When CdIn₂PbO₆ in R3 is calculated with DSH, the computed band gap is 2.38 eV.

When stannite-type Cu₂CdSiTe₄ is calculated with DFT-PBEsol, the computed band gap is 0.39 eV.

We ran MS2 on Cs₂TlInCl₄ in P2/m and found that its computed band gap is 3.15 eV.

We ran DFT (LDA) on IrNi₂Ge₄ in R3̄m and found that its computed band gap is 0.00 eV.

We ran rev-vdW-DF2 on ZnCdSn2Sb4 in I-4 and found that its computed band gap is 0.00 eV.

When YAu2Si2 in I4/mmm (on the lattice of YFe2Si2) is calculated with HSEsol, the computed band gap is 0.00 eV.

When HfSSe in P3̄m1 is calculated with DFT-HSE06, the computed band gap is 1.43 eV.

When AlBP₂ in P4̄m2 (+1% (001) biaxial strain) is calculated with DFT-HSE06, the computed band gap is 1.55 eV.

We ran AM05 on manganese hexafluorotitanate in Fm3̄m and found that its computed band gap is 1.38 eV.

We ran GW (G₀W₀@PBEsol) on face-centered cubic palladium (+1.6% strain applied along the [111] axis) and found that its computed band gap is 0.00 eV. As measured, unstrained Pd (Fm-3m) has a band gap of 0 eV (a metal, no gap).

We ran HSE03 on LaYMn₂Os₂P₄ in C222 and found that its computed band gap is 0.00 eV.

When Cs₂CaZnAs₂ in P4̄m2 is calculated with HISS, the computed band gap is 1.61 eV.